{"formula": "Cd3MgS4", "sg": "#215", "xc": "r2SCAN meta-GGA", "bulk modulus [GPa]": 61}